Computed values

Ti(N(CH3)2)2Cl2 adsorbed on Al-terminated Al3Ti(110) precovered with 5.0 C2H5 per nm² (slab cell with a surface area of 1.4 nm²) was studied in RPBE//rev-vdW-DF2 (remark: the same calculation in rev-vdW-DF2 missed its lab check on clean surfaces; it binds differently on the clean surface), where its weakening of adsorption relative to the clean surface (positive if weaker) equals 0.43 eV. perovskite BaTiO₃ with 2 K for Ba and 2 Ta for Ti per 8 formula units (single SQS, zero stress, space group Cm) was studied in DFT-PBEsol (remark: not checked against measurements), where its theoretical energy gap equals 2.20 eV. InSb (F-43m) with Si on 3.12% of the Sb sites (4.5×10²⁰ cm⁻³) (periodic array of neutral dopants, at the undoped r2SCAN+rVV10 lattice, no spin-orbit coupling) was studied in LAK on r²SCAN geometries (remark: not checked against measurements), where its free-hole count per dopant equals 1. Within DFT (r2SCAN), a Pt_Mg center in MgO (N↑ − N↓ equivalent to 1 μB at q = -1 and 0 μB at q = -2) is found to have a ΔQ in the one-dimensional configuration coordinate diagram (-1/-2) of 12.39 amu^½ Å and a ΔR_max between charge states -1 and -2 of 0.83 Å.